{"formula": "MnPo", "sg": "P4/nmm", "xc": "r²SCAN", "density [g/cm³]": 6.72, "cohesive energy [eV/atom]": 3.08}
{"formula": "AgSi₃As₅", "sg": "C222₁", "xc": "r2SCAN+rVV10", "density [g/cm³]": 4.79, "energy above competing phases [meV/atom]": 142, "cohesive energy [eV/atom]": 3.61}
{"formula": "Ti₈Mn₁₃Al₃", "sg": "C2/m", "xc": "r²SCAN", "density [g/cm³]": 5.68, "cohesive energy [eV/atom]": 3.94, "states at Fermi level [per eV per atom]": 0.76}
{"formula": "Nb2W6Mn", "sg": "P-3m1", "xc": "r²SCAN", "density [g/cm³]": 15.58, "energy above competing phases [meV/atom]": 131, "cohesive energy [eV/atom]": 7.02, "states at Fermi level [per eV per atom]": 0.65}
{"formula": "Sc₂Re", "sg": "P3̄", "xc": "r²SCAN", "density [g/cm³]": 7.49, "energy above competing phases [meV/atom]": 58, "cohesive energy [eV/atom]": 5.33, "states at Fermi level [per eV per atom]": 0.77}
{"formula": "VPd₆Te₂", "sg": "I4mm", "xc": "r²SCAN", "density [g/cm³]": 9.56, "energy above competing phases [meV/atom]": 10, "cohesive energy [eV/atom]": 4.09, "states at Fermi level [per eV per atom]": 0.40}
{"formula": "Hf3Ni8Zn5", "sg": "Pm-3m", "xc": "PBEsol", "density [g/cm³]": 10.68, "energy above competing phases [meV/atom]": 37, "states at Fermi level [per eV per atom]": 0.67}
{"formula": "BaNi2Fe2N4", "sg": "Pm", "xc": "r²SCAN", "density [g/cm³]": 5.66, "energy above competing phases [meV/atom]": 84, "cohesive energy [eV/atom]": 4.69, "states at Fermi level [per eV per atom]": 0.29}
{"formula": "scandium(III) telluride (Sc₂Te₃)", "sg": "C2/c", "case": "non-spin-polarized", "xc": "r2SCAN+rVV10", "density [g/cm³]": 5.29, "cohesive energy [eV/atom]": 4.59, "observed": "Sc2Te3 (hexagonal): density 5.29 g/cm³ (298 K); Sc2Te3 (phase not stated): cohesive energy 4.38 eV per atom (heats of formation)"}
{"formula": "CdSn2As2", "sg": "R-3m", "xc": "r2SCAN+rVV10", "density [g/cm³]": 6.72, "energy above competing phases [meV/atom]": 86, "cohesive energy [eV/atom]": 2.94, "states at Fermi level [per eV per atom]": 0.14}
{"formula": "TaNbSb2", "sg": "I4/mmm", "xc": "r2SCAN+rVV10", "density [g/cm³]": 9.47, "energy above competing phases [meV/atom]": 142, "cohesive energy [eV/atom]": 5.33, "states at Fermi level [per eV per atom]": 0.34}
{"formula": "BiMg₂Se₃F", "sg": "P1̄", "xc": "r2SCAN+rVV10", "density [g/cm³]": 5.66, "energy above competing phases [meV/atom]": 60, "cohesive energy [eV/atom]": 3.73}
{"formula": "Ca₃WInAs₅", "sg": "Cm", "xc": "r²SCAN", "density [g/cm³]": 5.27, "energy above competing phases [meV/atom]": 120}
{"formula": "SrNiAg", "sg": "P21/m", "xc": "r²SCAN", "density [g/cm³]": 5.72, "energy above competing phases [meV/atom]": 53, "cohesive energy [eV/atom]": 3.25, "states at Fermi level [per eV per atom]": 0.65}
{"formula": "TiNb₃VTe₄", "sg": "Cm", "xc": "r²SCAN", "density [g/cm³]": 7.43, "energy above competing phases [meV/atom]": 54, "cohesive energy [eV/atom]": 4.72, "states at Fermi level [per eV per atom]": 0.49}
{"formula": "YZn₂MoO₆", "sg": "Pca2₁", "xc": "r²SCAN", "density [g/cm³]": 5.59, "energy above competing phases [meV/atom]": 57, "cohesive energy [eV/atom]": 5.34, "states at Fermi level [per eV per atom]": 0.07}
{"formula": "SrAg5Bi3", "sg": "P1", "xc": "r²SCAN", "density [g/cm³]": 8.86, "energy above competing phases [meV/atom]": 36, "cohesive energy [eV/atom]": 2.76, "states at Fermi level [per eV per atom]": 0.20}
{"formula": "AgNbO₄", "sg": "Immm", "xc": "r²SCAN", "density [g/cm³]": 5.51, "energy above competing phases [meV/atom]": 276, "cohesive energy [eV/atom]": 4.92, "states at Fermi level [per eV per atom]": 0.19}
{"formula": "HfTi₂N₄", "sg": "R3̄m", "xc": "r²SCAN", "density [g/cm³]": 5.74, "energy above competing phases [meV/atom]": 133, "cohesive energy [eV/atom]": 6.61}
{"formula": "Pd₂SnRuTe₆", "sg": "P2/m", "xc": "r2SCAN+rVV10", "density [g/cm³]": 7.98, "energy above competing phases [meV/atom]": 43, "cohesive energy [eV/atom]": 3.74, "states at Fermi level [per eV per atom]": 0.31}
{"formula": "CoPd₂CuGe₂", "sg": "C2/m", "xc": "r²SCAN", "density [g/cm³]": 9.59, "energy above competing phases [meV/atom]": 114, "cohesive energy [eV/atom]": 4.28, "states at Fermi level [per eV per atom]": 0.32}
{"formula": "NiCu₆Sn", "sg": "Pmmn", "xc": "r²SCAN", "density [g/cm³]": 9.16, "energy above competing phases [meV/atom]": 32, "cohesive energy [eV/atom]": 3.93, "states at Fermi level [per eV per atom]": 0.34}
{"formula": "Sr₃Co₂O₅Br₂", "sg": "Cmce", "xc": "r2SCAN+U+rVV10", "density [g/cm³]": 5.22, "energy above competing phases [meV/atom]": 7}
{"formula": "SnSe2", "sg": "Pa-3", "xc": "r2SCAN+rVV10", "density [g/cm³]": 5.27, "energy above competing phases [meV/atom]": 224, "cohesive energy [eV/atom]": 3.18, "states at Fermi level [per eV per atom]": 0.09, "observed": "SnSe2 (P-3m1): cohesive energy 3.03 eV per atom (heats of formation); SnSe2 (trigonal, P-3m1): density 6.01 g/cm³"}
{"formula": "Ba₂NiAlN₃", "sg": "P2₁/c", "xc": "r²SCAN", "density [g/cm³]": 5.21, "energy above competing phases [meV/atom]": 34, "cohesive energy [eV/atom]": 4.70}
{"formula": "Ca₂Fe₃Si₄", "sg": "Cmcm", "xc": "r²SCAN", "density [g/cm³]": 4.05, "energy above competing phases [meV/atom]": 54, "cohesive energy [eV/atom]": 4.45, "states at Fermi level [per eV per atom]": 0.39}
{"formula": "Sr₃Ta₃Ni₄", "sg": "Pbcm", "xc": "r²SCAN", "density [g/cm³]": 6.91, "energy above competing phases [meV/atom]": 88, "cohesive energy [eV/atom]": 4.91, "states at Fermi level [per eV per atom]": 0.88}
{"formula": "ScTi₂C₂N", "sg": "I4/mmm", "xc": "r²SCAN", "density [g/cm³]": 4.68, "energy above competing phases [meV/atom]": 71, "cohesive energy [eV/atom]": 6.88, "states at Fermi level [per eV per atom]": 0.10}
{"formula": "Fe₇Ge", "sg": "Fm3̄m", "xc": "r2SCAN+rVV10", "density [g/cm³]": 7.99, "energy above competing phases [meV/atom]": 90, "cohesive energy [eV/atom]": 4.80, "states at Fermi level [per eV per atom]": 0.60}
{"formula": "Fe17O24", "sg": "Pm", "xc": "r2SCAN+U", "density [g/cm³]": 4.91, "energy above competing phases [meV/atom]": 58}
{"formula": "Ni₃Cu", "sg": "P6₃/mmc", "xc": "r²SCAN", "density [g/cm³]": 9.27, "energy above competing phases [meV/atom]": 67, "cohesive energy [eV/atom]": 4.40, "states at Fermi level [per eV per atom]": 0.76}
{"formula": "PbGeAs₂", "sg": "I4̄2d", "xc": "r2SCAN+rVV10", "density [g/cm³]": 6.90, "energy above competing phases [meV/atom]": 140, "cohesive energy [eV/atom]": 3.26, "states at Fermi level [per eV per atom]": 0.02}